Relaxed structures from a DFT study of Ge on Sb's site at the Ga core of the 90° Shockley partial in GaSb (F-43m)

They can include metastable forms and reference structures, such as a clean host or a free molecule. Learned potentials proposed many of the starting structures, and made any amorphous part.

The defect in the dipole's cell (Ga288GeSb287), relaxed in r2SCAN:
576
Lattice="21.2393 -21.3152 0.0118 23.7565 21.3152 -0.032 0 0 17.3492" pbc="T T T"
Sb 22.121 -18.206 0.014
Ga 24.6 -17.31 0.013
Sb 24.489 -14.653 0.009
Sb 16.972 -14.635 0.011
Ga 19.483 -13.747 0.014
Ga 26.959 -13.722 0.003
Sb 11.881 -11.092 0.021
Sb 19.443 -11.084 0.009
Sb 26.921 -11.08 0
Ga 21.954 -10.204 0.006
Sb 29.427 -7.568 -0.005
Sb 21.984 -7.543 0.006
Ga 24.492 -6.655 0.002
Ga 31.919 -6.707 0.016
Ga 9.306 -6.615 0.017
Ga 16.982 -6.634 -0.001
Sb 31.965 -4.055 0.015
Sb 24.609 -3.994 0.001
Sb 9.218 -3.95 0.018
Ga 4.149 -3.103 0.018
Ga 19.653 -3.097 -0.001
Ga 27.12 -3.098 -0.006
Sb 19.999 -0.45 -0.001
Ga 1.231 0.45 0.034
Sb 22.842 3.106 -0.004
Sb 38.348 3.064 0.006
Ge 15.506 3.234 0.009
Ga 17.802 3.986 -0.001
Ga 25.366 4.01 -0.005
Ga 40.845 4.02 -0.009
Sb 18.053 6.635 0.006
Sb 33.095 6.607 0.023
Sb 25.494 6.667 -0.002
Ga 20.523 7.544 -0.003
Ga 28.016 7.548 0.002
Ga 35.625 7.527 -0.005
Sb 13.126 10.171 -0.016
Sb 20.568 10.197 0.002
Sb 28.061 10.213 -0.001
Ga 15.609 11.037 0.025
Ga 23.052 11.101 -0.007
Ga 30.578 11.1 0.012
Sb 23.021 13.76 -0.01
Sb 30.557 13.771 -0.004
Ga 18.054 14.569 -0.015
Ga 25.513 14.654 -0.012
Sb 25.409 17.314 -0.018
Ga 20.402 18.181 -0.016
Sb 3.773 -0.447 0.098
Ga 8.617 0.433 0.081
Ga 33.069 3.912 0.069
Sb 15.583 13.676 0.066
Ga 34.465 -3.264 0.188
Ga 15.016 0.862 0.327
Sb 34.984 -0.683 0.695
Ga 12.72 0.683 1.316
Sb 37.624 -0.658 1.92
Sb 13.229 -3.852 2.003
Sb 11.905 3.163 2.02
Ga 14.362 4.09 1.981
Sb 30.629 -11.107 2.145
Ga 13.174 -6.54 2.095
Ga 15.852 -3.016 2.132
Sb 31.102 -0.499 2.12
Sb 23.724 -0.442 2.147
Ga 26.274 0.461 2.091
Ga 42.513 0.472 2.14
Sb 19.111 3.11 2.14
Ga 7.039 4.051 2.121
Ga 9.426 7.579 2.095
Ga 24.121 18.194 2.148
Sb 18.387 -18.191 2.179
Ga 20.879 -17.292 2.183
Sb 20.751 -14.639 2.178
Sb 28.193 -14.625 2.153
Ga 15.656 -13.791 2.18
Ga 23.246 -13.756 2.174
Sb 15.65 -11.102 2.172
Sb 23.201 -11.1 2.171
Ga 33.13 -10.296 2.159
Ga 10.621 -10.158 2.193
Ga 18.175 -10.202 2.18
Ga 25.692 -10.205 2.172
Sb 33.114 -7.668 2.165
Sb 25.715 -7.552 2.169
Sb 10.636 -7.46 2.18
Sb 18.211 -7.528 2.185
Ga 20.74 -6.653 2.176
Ga 28.21 -6.675 2.161
Sb 5.457 -3.966 2.195
Sb 20.864 -3.99 2.181
Sb 28.302 -4.018 2.162
Ga 38.003 -3.274 2.168
Ga 30.797 -3.158 2.187
Ga 23.391 -3.092 2.167
Ga 7.967 -3.02 2.23
Sb 16.39 -0.398 2.218
Ga 5.088 0.457 2.248
Ga 18.888 0.456 2.202
Sb 4.599 3.1 2.171
Sb 26.629 3.108 2.15
Ga 36.932 3.862 2.168
Ga 21.61 3.994 2.16
Ga 29.2 3.969 2.16
Sb 29.292 6.644 2.162
Sb 36.883 6.572 2.156
Sb 14.356 6.714 2.163
Sb 21.755 6.651 2.164
Ga 16.839 7.546 2.158
Ga 31.836 7.508 2.205
Ga 24.251 7.558 2.165
Sb 16.853 10.182 2.187
Sb 24.3 10.219 2.165
Sb 31.867 10.203 2.179
Ga 19.327 11.079 2.169
Ga 26.805 11.115 2.164
Sb 19.29 13.729 2.169
Sb 26.787 13.779 2.161
Ga 21.763 14.633 2.16
Ga 29.295 14.683 2.167
Sb 21.652 17.288 2.151
Sb 23.775 20.854 2.159
Ga 35.588 -6.821 2.275
Sb 34.285 3.011 2.291
Sb 35.56 -4.188 2.375
Sb 7.679 -0.357 2.413
Ga 33.547 0.444 2.611
Sb 12.674 -0.366 3.859
Ga 12.083 -2.957 4.226
Sb 41.227 -0.464 4.246
Ga 29.87 0.447 4.241
Ga 38.652 0.453 4.201
Sb 15.417 3.118 4.24
Ga 10.691 4.102 4.204
Sb 24.482 -14.656 4.344
Sb 16.969 -14.648 4.343
Ga 19.481 -13.758 4.344
Ga 26.963 -13.771 4.336
Sb 19.446 -11.096 4.342
Sb 26.908 -11.124 4.336
Ga 29.392 -10.258 4.319
Ga 14.393 -10.153 4.33
Ga 21.956 -10.214 4.339
Sb 21.989 -7.554 4.337
Sb 29.382 -7.625 4.329
Sb 14.411 -7.459 4.302
Ga 31.882 -6.854 4.333
Ga 24.492 -6.657 4.335
Ga 16.956 -6.595 4.348
Sb 31.881 -4.236 4.331
Sb 24.608 -4 4.33
Ga 19.619 -3.08 4.346
Ga 27.113 -3.107 4.327
Sb 27.381 -0.453 4.301
Ga 1.251 0.459 4.329
Sb 22.852 3.107 4.324
Sb 38.318 3.097 4.321
Sb 8.216 3.226 4.321
Ga 17.911 3.968 4.32
Ga 25.38 4.006 4.32
Ga 40.842 4.007 4.308
Sb 18.029 6.629 4.333
Sb 10.66 6.731 4.254
Sb 25.51 6.67 4.326
Ga 20.515 7.524 4.33
Ga 35.626 7.511 4.336
Ga 13.14 7.58 4.32
Ga 28.033 7.562 4.326
Sb 13.121 10.208 4.338
Sb 20.558 10.179 4.332
Sb 28.086 10.236 4.327
Ga 23.043 11.089 4.334
Ga 30.609 11.146 4.337
Sb 23.011 13.748 4.33
Sb 30.621 13.836 4.328
Ga 18.053 14.591 4.347
Ga 25.501 14.641 4.326
Sb 25.386 17.298 4.319
Ga 20.409 18.198 4.314
Sb 22.129 -18.202 4.351
Ga 24.608 -17.305 4.351
Sb 11.881 -11.103 4.355
Ga 9.389 -6.494 4.358
Sb 39.217 -4.075 4.362
Sb 17.043 -3.92 4.353
Sb 9.417 -3.784 4.359
Ga 4.117 -3.116 4.351
Sb 3.76 -0.457 4.352
Sb 19.986 -0.435 4.416
Ga 15.158 0.449 4.386
Ga 22.533 0.456 4.355
Sb 30.43 3.064 4.356
Sb 33.089 6.596 4.406
Ga 15.62 11.023 4.363
Sb 15.603 13.653 4.406
Ga 34.29 -3.292 4.541
Ga 33.052 3.899 4.466
Ga 8.794 0.658 4.686
Sb 33.801 -0.697 5.065
Ga 11.079 0.648 5.689
Sb 31.149 -0.671 6.261
Sb 37.665 -0.505 6.434
Ga 42.492 0.457 6.42
Sb 11.822 3.14 6.367
Ga 14.311 3.996 6.447
Ga 9.433 7.569 6.441
Sb 18.36 -18.203 6.514
Ga 20.86 -17.307 6.518
Sb 20.739 -14.649 6.518
Sb 28.191 -14.616 6.521
Ga 23.237 -13.768 6.516
Ga 15.703 -13.739 6.511
Sb 15.673 -11.068 6.495
Sb 23.19 -11.111 6.512
Sb 30.633 -11.108 6.487
Ga 33.122 -10.263 6.518
Ga 10.622 -10.164 6.523
Ga 18.195 -10.19 6.507
Ga 25.681 -10.222 6.503
Sb 25.697 -7.572 6.505
Sb 33.11 -7.634 6.529
Sb 10.635 -7.468 6.522
Sb 18.228 -7.526 6.499
Ga 20.754 -6.655 6.504
Ga 28.191 -6.714 6.501
Ga 13.17 -6.547 6.492
Sb 28.253 -4.069 6.503
Sb 5.431 -4 6.51
Sb 20.878 -3.997 6.499
Sb 13.218 -3.856 6.479
Ga 30.742 -3.273 6.48
Ga 37.961 -3.171 6.51
Ga 23.404 -3.098 6.501
Ga 7.928 -3.048 6.506
Sb 23.75 -0.45 6.511
Ga 26.257 0.479 6.491
Sb 4.599 3.115 6.51
Sb 19.116 3.093 6.501
Sb 26.609 3.123 6.5
Ga 21.626 3.984 6.494
Ga 29.161 4.006 6.494
Ga 37.038 3.991 6.527
Ga 7.051 4.063 6.516
Sb 14.329 6.648 6.482
Sb 21.752 6.647 6.5
Sb 29.277 6.67 6.505
Sb 36.949 6.66 6.503
Ga 16.817 7.514 6.504
Ga 24.254 7.545 6.496
Ga 31.814 7.547 6.541
Sb 16.842 10.159 6.531
Sb 24.299 10.206 6.499
Sb 31.858 10.228 6.515
Ga 19.324 11.052 6.502
Ga 26.804 11.096 6.497
Sb 19.298 13.7 6.5
Sb 26.775 13.759 6.493
Ga 21.762 14.64 6.496
Ga 29.281 14.655 6.491
Sb 21.656 17.301 6.488
Ga 24.128 18.206 6.488
Sb 23.801 20.869 6.464
Ga 35.597 -6.808 6.58
Sb 35.567 -4.176 6.649
Ga 15.812 -2.999 6.55
Sb 7.34 -0.433 6.614
Ga 4.86 0.453 6.558
Ga 18.675 0.452 6.577
Sb 34.517 3.062 6.636
Sb 16.072 -0.34 6.731
Ga 35.237 0.489 6.945
Sb 11.073 -0.408 8.203
Ga 30.134 0.451 8.543
Sb 14.445 -7.51 8.639
Ga 11.718 -3.001 8.553
Sb 27.549 -0.456 8.593
Sb 41.386 -0.467 8.626
Ga 38.902 0.436 8.554
Sb 30.467 3.094 8.636
Ga 10.694 4.08 8.557
Sb 10.649 6.708 8.61
Ga 13.136 7.545 8.65
Sb 22.122 -18.205 8.689
Ga 24.602 -17.31 8.688
Sb 24.49 -14.653 8.684
Sb 16.972 -14.635 8.686
Ga 19.483 -13.746 8.688
Ga 26.959 -13.722 8.678
Sb 11.88 -11.093 8.696
Sb 19.443 -11.083 8.683
Sb 26.922 -11.08 8.675
Ga 14.404 -10.188 8.668
Ga 21.954 -10.205 8.68
Ga 29.415 -10.214 8.656
Sb 29.427 -7.568 8.67
Sb 21.984 -7.544 8.68
Ga 24.492 -6.656 8.676
Ga 31.92 -6.71 8.692
Ga 9.305 -6.617 8.692
Ga 16.983 -6.64 8.674
Sb 31.966 -4.057 8.69
Sb 39.207 -4.104 8.654
Sb 9.216 -3.952 8.693
Sb 17.105 -3.978 8.666
Sb 24.61 -3.994 8.676
Ga 4.149 -3.102 8.693
Ga 19.656 -3.105 8.673
Ga 27.12 -3.098 8.668
Sb 20.01 -0.458 8.672
Ga 1.23 0.45 8.709
Ga 22.522 0.458 8.656
Sb 8.271 3.107 8.66
Sb 22.848 3.105 8.67
Sb 38.348 3.064 8.681
Sb 15.512 3.236 8.676
Ga 33.068 3.912 8.744
Ga 17.991 4.049 8.673
Ga 25.372 4.011 8.669
Ga 40.845 4.02 8.665
Sb 33.095 6.606 8.698
Sb 18.063 6.684 8.68
Sb 25.495 6.668 8.672
Ga 28.017 7.548 8.676
Ga 35.625 7.527 8.669
Ga 20.547 7.559 8.672
Sb 13.125 10.175 8.659
Sb 20.573 10.208 8.677
Sb 28.061 10.213 8.673
Ga 15.61 11.037 8.7
Ga 23.058 11.106 8.667
Ga 30.578 11.1 8.687
Sb 15.583 13.676 8.741
Sb 23.023 13.763 8.665
Sb 30.556 13.77 8.67
Ga 18.054 14.569 8.66
Ga 25.515 14.656 8.663
Sb 25.409 17.315 8.656
Ga 20.402 18.181 8.658
Sb 3.772 -0.446 8.773
Ga 8.602 0.43 8.755
Ga 34.465 -3.264 8.863
Ga 14.951 0.675 9.006
Sb 34.984 -0.683 9.37
Ga 12.664 0.658 10.017
Sb 37.624 -0.658 10.594
Sb 13.231 -3.854 10.679
Sb 11.879 3.149 10.701
Sb 28.192 -14.625 10.83
Ga 23.246 -13.756 10.849
Sb 15.65 -11.103 10.846
Sb 23.201 -11.1 10.845
Sb 30.629 -11.106 10.821
Ga 33.131 -10.299 10.84
Ga 25.692 -10.205 10.847
Sb 33.115 -7.67 10.841
Sb 25.715 -7.552 10.844
Ga 28.21 -6.675 10.836
Ga 13.175 -6.543 10.77
Sb 28.302 -4.018 10.837
Ga 38.003 -3.274 10.843
Ga 23.391 -3.092 10.841
Ga 15.86 -3.037 10.816
Sb 31.102 -0.499 10.795
Sb 23.727 -0.442 10.823
Ga 26.276 0.461 10.766
Ga 42.513 0.473 10.815
Sb 4.601 3.101 10.847
Sb 19.141 3.103 10.848
Sb 26.628 3.108 10.828
Ga 36.932 3.862 10.842
Ga 21.636 3.998 10.843
Ga 29.199 3.969 10.835
Ga 7.041 4.051 10.802
Ga 14.293 4.136 10.826
Sb 29.292 6.644 10.837
Sb 36.883 6.572 10.831
Sb 14.35 6.749 10.849
Sb 21.758 6.655 10.843
Ga 9.424 7.58 10.778
Ga 24.255 7.56 10.841
Sb 24.302 10.221 10.841
Ga 19.329 11.081 10.846
Ga 26.806 11.116 10.84
Sb 19.29 13.729 10.844
Sb 26.787 13.779 10.836
Ga 21.763 14.633 10.836
Ga 29.296 14.683 10.842
Sb 21.652 17.288 10.825
Ga 24.121 18.194 10.823
Sb 23.775 20.854 10.834
Sb 18.387 -18.191 10.854
Ga 20.879 -17.292 10.857
Sb 20.751 -14.639 10.852
Ga 15.656 -13.791 10.855
Ga 10.621 -10.159 10.868
Ga 18.175 -10.203 10.855
Sb 10.636 -7.461 10.855
Sb 18.211 -7.53 10.86
Ga 20.74 -6.656 10.851
Sb 5.457 -3.967 10.87
Sb 20.865 -3.992 10.857
Ga 30.797 -3.158 10.861
Ga 7.966 -3.021 10.905
Sb 16.41 -0.422 10.916
Ga 18.903 0.447 10.873
Ga 5.085 0.457 10.925
Ga 16.847 7.549 10.855
Ga 31.836 7.507 10.88
Sb 16.853 10.184 10.865
Sb 31.867 10.203 10.854
Ga 35.589 -6.822 10.951
Sb 34.285 3.011 10.966
Sb 35.56 -4.189 11.05
Sb 7.675 -0.358 11.091
Ga 33.547 0.444 11.286
Sb 12.68 -0.373 12.551
Ga 12.082 -2.966 12.903
Sb 41.227 -0.465 12.92
Ga 29.869 0.447 12.916
Ga 38.652 0.452 12.876
Ga 10.693 4.096 12.912
Sb 10.661 6.727 12.932
Sb 22.128 -18.202 13.025
Ga 24.607 -17.305 13.027
Sb 24.482 -14.656 13.019
Sb 16.969 -14.648 13.018
Ga 19.481 -13.758 13.019
Ga 26.963 -13.77 13.014
Sb 11.881 -11.103 13.029
Sb 19.446 -11.096 13.017
Sb 26.908 -11.124 13.011
Ga 29.391 -10.258 12.996
Ga 14.393 -10.154 13.005
Ga 21.956 -10.214 13.014
Sb 21.989 -7.554 13.013
Sb 29.381 -7.624 13.004
Sb 14.411 -7.46 12.978
Ga 31.882 -6.854 13.008
Ga 24.491 -6.657 13.01
Ga 16.957 -6.599 13.026
Ga 9.389 -6.495 13.033
Sb 31.881 -4.236 13.005
Sb 39.216 -4.075 13.037
Sb 24.608 -4 13.005
Sb 17.046 -3.926 13.038
Sb 9.416 -3.785 13.034
Ga 4.117 -3.117 13.027
Ga 19.62 -3.079 13.021
Ga 27.112 -3.107 13.002
Sb 3.76 -0.457 13.029
Sb 27.381 -0.452 12.976
Ga 1.251 0.46 13.004
Ga 22.535 0.455 13.03
Sb 15.418 3.115 12.995
Sb 22.853 3.107 13.014
Sb 30.43 3.064 13.031
Sb 38.317 3.097 12.995
Sb 8.217 3.224 13.003
Ga 17.912 3.967 13.015
Ga 25.38 4.006 13
Ga 40.842 4.007 12.983
Sb 18.028 6.628 13.025
Sb 25.51 6.67 13.003
Ga 20.514 7.524 13.011
Ga 35.626 7.511 13.011
Ga 13.141 7.575 13.031
Ga 28.033 7.562 13.001
Sb 13.122 10.203 13.021
Sb 20.558 10.179 13.01
Sb 28.086 10.236 13.003
Ga 15.62 11.021 13.045
Ga 23.042 11.089 13.009
Ga 30.609 11.146 13.012
Sb 23.01 13.747 13.005
Sb 30.621 13.835 13.003
Ga 18.053 14.59 13.023
Ga 25.501 14.641 13.001
Sb 25.386 17.298 12.994
Ga 20.409 18.198 12.989
Sb 19.988 -0.434 13.096
Ga 15.169 0.443 13.07
Ga 33.052 3.899 13.141
Sb 33.089 6.596 13.081
Sb 15.603 13.651 13.082
Ga 34.29 -3.292 13.216
Ga 8.8 0.655 13.362
Sb 33.801 -0.697 13.74
Ga 11.081 0.659 14.373
Sb 31.149 -0.671 14.936
Sb 37.665 -0.505 15.108
Ga 42.492 0.457 15.094
Sb 11.863 3.137 15.051
Ga 9.436 7.566 15.122
Sb 23.8 20.869 15.139
Sb 18.36 -18.203 15.189
Ga 20.859 -17.307 15.192
Sb 20.739 -14.649 15.192
Sb 28.192 -14.617 15.197
Ga 23.237 -13.768 15.19
Ga 15.703 -13.739 15.186
Sb 15.673 -11.068 15.17
Sb 23.19 -11.111 15.187
Sb 30.633 -11.11 15.162
Ga 33.121 -10.261 15.198
Ga 10.622 -10.164 15.198
Ga 18.195 -10.191 15.183
Ga 25.681 -10.222 15.177
Sb 25.697 -7.571 15.18
Sb 33.11 -7.633 15.205
Sb 10.636 -7.467 15.198
Sb 18.229 -7.527 15.177
Ga 20.753 -6.653 15.179
Ga 28.191 -6.713 15.175
Ga 13.171 -6.545 15.167
Sb 28.252 -4.069 15.177
Sb 5.431 -4 15.185
Sb 20.877 -3.995 15.175
Sb 13.222 -3.854 15.156
Ga 30.742 -3.273 15.154
Ga 37.961 -3.171 15.184
Ga 23.403 -3.097 15.176
Ga 7.928 -3.047 15.182
Ga 15.813 -2.978 15.228
Sb 23.748 -0.449 15.189
Ga 4.865 0.453 15.234
Ga 18.666 0.463 15.247
Ga 26.255 0.479 15.167
Sb 4.598 3.114 15.185
Sb 19.088 3.104 15.21
Sb 26.61 3.122 15.178
Ga 21.602 3.982 15.178
Ga 29.161 4.006 15.17
Ga 37.038 3.991 15.202
Ga 7.05 4.063 15.196
Sb 14.334 6.6 15.17
Sb 21.749 6.643 15.179
Sb 29.277 6.67 15.18
Sb 36.949 6.66 15.177
Ga 16.805 7.506 15.201
Ga 24.25 7.543 15.172
Ga 31.814 7.547 15.216
Sb 16.841 10.152 15.209
Sb 24.297 10.205 15.174
Sb 31.858 10.228 15.19
Ga 19.321 11.049 15.179
Ga 26.802 11.096 15.172
Sb 19.298 13.698 15.175
Sb 26.775 13.759 15.168
Ga 21.761 14.639 15.171
Ga 29.281 14.655 15.166
Sb 21.656 17.3 15.163
Ga 24.128 18.205 15.162
Ga 35.596 -6.808 15.255
Sb 35.566 -4.176 15.323
Sb 7.346 -0.432 15.292
Sb 34.517 3.063 15.31
Ga 14.392 3.925 15.296
Sb 16.068 -0.32 15.426
Ga 35.237 0.49 15.619
Sb 11.092 -0.401 16.882
Ga 11.719 -2.995 17.226
Ga 38.902 0.436 17.228
Ga 30.133 0.451 17.218
Ga 10.703 4.07 17.228
Ga 14.404 -10.187 17.343
Ga 29.415 -10.214 17.33
Sb 14.445 -7.509 17.314
Sb 39.207 -4.104 17.329
Sb 17.103 -3.972 17.341
Sb 27.548 -0.456 17.268
Sb 41.385 -0.467 17.301
Ga 22.512 0.458 17.331
Sb 8.276 3.108 17.334
Sb 30.468 3.093 17.31
Sb 10.659 6.703 17.284
Ga 13.15 7.54 17.322
